Computed values

formula; symmetry; case; functional; result
LaAl(BO3)2; R-3, #148; -; DFT (r2SCAN); V/N 11 Å^3/atom
Ra2CrTaO6; Fm-3m; -; r²SCAN+U; V/N 14 Å^3/atom
BaCoF4; I-42m, #121; -; DFT (r2SCAN); net magnetic moment μ 0.0 Bohr magnetons per atom
KRuO3; R-3; transition: Néel; r²SCAN fit to orders; Weiss temperature θ from a fit to spin-configuration energies -1283 K